r2SCAN meta-GGA gives CuGaCr2Se6 [R3] a density of states within about 0.2 eV of the Fermi level of 0.347 states/eV per atom, a spin polarisation near the Fermi level of 50.80 % and a largest spin moment on one atom of 2.881 μB.

revTPSS gives Zr3Ti2Ge3 [P6_3/mcm] (remark: doubtful: it includes the strain energy of another functional's geometry) a formation energy of -0.9 eV per atom.

optB88-vdW predicts that P-aurous bromide has a bulk modulus of 21 GPa.

PBE+U predicts that Cs4K2Ni2O5 [C2/m] has a lattice constant a of 7.149 Å, a lattice constant b of 12.07 Å, a lattice constant c of 7.104 Å and a β of the conventional cell of 93.40 °.

r2SCAN meta-GGA gives Sr2NbTiO6 [P4/mmm] a density of states within about 0.2 eV of the Fermi level of 0.200 states/eV per atom.

PET-OMAD-S (machine-learned potential) gives Ge3Si [P-4m2] a volume of 22 Å³ per atom.

Experimentally, Ni (Fm-3m) has a saturation moment per atom of 0.616 μB (fcc, ground state, T = 0). GGA-PBEsol predicts that face-centered cubic nickel has a net magnetic moment of 0.7 μB per atom.

r2SCAN meta-GGA gives diopside (calcium magnesium disilicate) (+2% (001) biaxial strain) a computed band gap of 5.7 eV.

PBE+D3(BJ) predicts that Mg2SnSiO6 [R3] (+1.2% [0001] uniaxial strain) has an energy relative to the unstrained cell of 1.132 meV/atom and a uniaxial stress, positive in tension of 2.936 GPa.

SCAN gives SrInVO4 [I4mm] (under 7.5 GPa pressure) (remark: doubtful: the cells may be in different spin or electronic states, so their differences needn't come from the stated change) a density of states within about 0.2 eV of the Fermi level of 0.296 states/eV per atom.

HSE06@PBE gives Sn2GeSi3N8 [Pm] (applied [010]–[100] shear of +1.5%) a computed smallest direct gap of 3.226 eV.

MACE-MPA-0+D3(BJ) (machine-learned potential) gives CaGa2PbO6 [R-3] (under 3 GPa pressure) a volume of 13 Å³ per atom.